Compound, Symmetry, Case, Functional, Remark, E_f [eV]
ordered InP0.25As0.75, "Pmn2_1, No. 31", "neutral V_As center (site 2 of 3), 32-atom cell, from the pure elements", r2SCAN, doubtful, 2.65
TiRu4Al3, "I4/mmm, No. 139", "neutral V_Al center (site 1 of 2), 32-atom cell, from the pure elements", rev-vdW-DF2, doubtful: it includes the strain energy of another functional's geometry, 4.92
Mg2Pb2SnS5, "R3m, No. 160", "neutral V_Mg center (site 1 of 2), 30-atom cell, from the pure elements", PBEsol, -, 3.06
Ti3Ta2NbRu6, "P4mm, No. 99", "neutral Nb_Ti center (site 1 of 3), 24-atom cell, from the pure elements", HSE06, doubtful: it includes the strain energy of another functional's geometry, 1.55
LuCuAl, P31m, "neutral Al-on-Cu antisite (6-fold site), 27-atom cell, from the pure elements", PET-OMat-S (machine-learned potential), -, 0.56
NbMo3S7Se, Cm, "neutral Mo vacancy (next to 6 S), 24-atom cell, from the pure elements", r²SCAN+D3(BJ), "doubtful: the cell, or its vacuum, may be too small for this result", 5.28
HfSbSe4, "C2/m, No. 12", "neutral Sb_Hf center, 36-atom cell, from the pure elements", HSE06+D3(BJ), doubtful: it includes the strain energy of another functional's geometry, 4.14
Ga2AlBAs4, "R3m, No. 160", "neutral V_Al center, 72-atom cell, from the pure elements", r2SCAN, doubtful, 3.42
Mg5ZnIn2, C2/m, "neutral Zn vacancy, 32-atom cell, from the pure elements", r2SCAN, -, 0.98
Sc5AsSe4, Immm, "neutral Sc vacancy (site 2 of 3), 30-atom cell, from the pure elements", r²SCAN+SOC, doubtful: it includes the strain energy of another functional's geometry, 0.37
Ti4SnTe8, R-3m, "neutral N interstitial, 26-atom cell, from the pure elements", r2SCAN, -, -0.58
Mn2Zn5Ga, Pbam, "neutral H interstitial, 32-atom cell, from the pure elements", PET-OMat-S (machine-learned potential), -, 0.60